Simulation summary

With r²SCAN+rVV10, we obtain for Nb$_{2}$C(100) deposited on BiTaO$_{4}$(100) an interfacial dipole of -0.69 eV. With r²SCAN, we obtain for Os-189 Mossbauer data on Sc$_{4}$OsHg$_{3}$ (space group P4/mmm) an Os quadrupole coupling constant of 11.63 mm/s, a principal EFG component V$_{zz}$ at the Os site of 16.3 ×10²¹ V/m² and an asymmetry parameter η of the Os EFG tensor of 0.00. Calculations on HfFeAl (space group Imma) with r²SCAN+SOC yield a magnetic anisotropy energy density of 0.47 MJ/m³, a magnetocrystalline energy of 0.14 meV per magnetic atom, a magnetic anisotropy field H$_{K}$ of 3.3 T, a magnetic hardness parameter √(K/(μ₀M_s²)) of 2.18 and a theoretical limit of the magnetic energy product (BH)_max of 25 kJ/m³. With r²SCAN+rVV10 with HSE06 band edges, we obtain for N on O's site in Ba4O3 (space group P-43m) (in the growth that favours it most) a formation energy E$_{f}$ of the defect with charge 0 for a Fermi level at the top of the valence band of 0.52 eV and a formation energy E$_{f}$ of the defect with charge -1 for a Fermi level at the top of the valence band of 0.55 eV.